First-principles data

r²SCAN+D4 run on GeSi4H2 [P-3m1], (0001) surface finished: surface energy = 0.08 J/m^2
r2SCAN run on Ta6Ga2Ge9As [C2], (110) surface finished: surface energy = 1.57 J/m^2
r2SCAN run on monoclinic Na2Mo2O7 (disodium dimolybdate) [No. 12], (11-1) facet finished: surface energy = 0.36 J/m^2
r2SCAN run on cubic PbIr2S4 (111) surface [No. 227] (remark: may be polar) finished: surface energy = 0.67 J/m^2